| formula | symmetry | case | functional | remark | result |
|---|---|---|---|---|---|
| a-InGaZnO₄ at a low density of 5.53 g/cm³ | - | Ga atom (bonded to 4 O; 2.91 Å from the defect) at an O vacancy holding one H (charge -1; as H on metal; the missing O was bonded to 2 In and 1 Ga; nearest metals Ga at 2.0 Å, In at 2.6 Å, In at 2.9 Å, Ga at 2.9 Å and Zn at 3.3 Å) | r2SCAN meta-GGA | such values missed their lab check; a learned potential made the glass; metals trap two of the electrons, and in HSE06 such forms are almost never as stable as charge +1 | quadrupole coupling C_Q of ⁷¹Ga 13.2 MHz; field-gradient asymmetry η 0.76 |
| α-quartz SiO2 | P3221 | Mg on Si's site next to P on Si's site, charge 0, spin 1/2, about C1 symmetry, nucleus: Si with 4 O at 1.60 to 1.65 Å, 1.65 Å from the atom with the most spin | PBEsol on HSE06 geometries | HSE06, which gave the structure, may spread the hole too far | net spin on the atom (in its Voronoi cell) -0.002 electrons |